1. Cs₃MoF₈ [#121]: r2SCAN+U electron mass (in the ab plane) 4.3 m_e, electron mass (along c) 3.1 m_e
2. Gd₂YNiPt₂Sn₃ [#38]: DFT-r2SCAN field gradient Vzz (Ni) 2.72 ×10²¹ V/m², field gradient's asymmetry (Ni) 0.01, quadrupole coupling size (Ni) 10.7 MHz, highest NQR line (Ni) 5.33 MHz
3. Hf₂Fe₂RhIrAl₂ [#115]: DFT-r2SCAN shear modulus 124 GPa, Young's modulus 311 GPa, Poisson ratio 0.25, density 11.8 g/cm³, hydrostatic bulk modulus 207 GPa, universal anisotropy index 0.00
4. RbGaMo₂O₈ [#164]: r2SCAN shifted to the HSE06 gap refractive index at 589 nm (across c) 1.86, refractive index at 589 nm (along c) 1.89
5. Cs₂HfTe₃ [#63]: r2SCAN+rVV10 field gradient Vzz (Cs) 6.05 ×10²¹ V/m², field gradient's asymmetry (Cs) 0.65, quadrupole coupling size (Cs) 0.502 MHz, highest NQR line (Cs) 0.103 MHz, field gradient Vzz (Hf) -8.35 ×10²¹ V/m², field gradient's asymmetry (Hf) 0.82
6. PdSn₄S₃ [#6]: r2SCAN+rVV10 unscreened plasma energy of free electrons 3.38 eV, least unscreened plasma energy over polarisations 0.90 eV, lowest plasmon 16.33 eV, sunlight absorbed by an opaque piece 53 %, daylight through a 10 nm film 22 %, width of hyperbolic range 0.37 eV
7. MgPd₃Sn₃ [#148]: DFT-r2SCAN nearest neighbours (Pd–Sn) 2.68 Å, nearest neighbours (Mg–Pd) 2.72 Å
8. bismuth platinate pyrochlore: DFT-r2SCAN field gradient Vzz (Bi) -16.8 ×10²¹ V/m², field gradient's asymmetry (Bi) 0.00, quadrupole coupling size (Bi) 171 MHz, highest NQR line (Bi) 28.5 MHz
9. RbTlCdO2 [C2/m]: r2SCAN+rVV10 electron effective mass 0.50 electron masses
10. double perovskite Mn₂FeReO₆: r2SCAN+U distance to the next valence band of its spin 0.41 eV
11. Ho(OH)₂Cl [#11]: r2SCAN+rVV10 mean Bader basin volume (Ho) 13.0 Å³, mean Bader basin volume (O) 12.7 Å³, mean Bader basin volume (H) 2.1 Å³, mean Bader basin volume (Cl) 26.0 Å³
12. BaEuMgTe₃ [#63]: r2SCAN+rVV10 magnetic moment 1.17 μB per atom